Calculated properties

As-vacancy defect near the Al2O3–In0.5Ga0.5As(001) (cation-terminated) interface, 4.9 Å deep in In0.5Ga0.5As, measured from interface 1 (upper cation-terminated (001) face of In0.5Ga0.5As against Al2O3), 2 Ga + 2 In neighbours; TASK (remark: one site in one model; one charge is only metastable; the defect moves or rebonds away from this site; the same calculation in HSE06 missed its lab check); transition level above valence band of In0.5Ga0.5As (-1/-3) 1.00 eV